Computed values

[rev-vdW-DF2] Heusler Ni2HfAl (No. 225): net spin moment = 0.00 μB/atom
[HSE06] Heusler Ru2MnSi (remark: in its own antiferromagnetic order): net spin moment = 0.00 μB/atom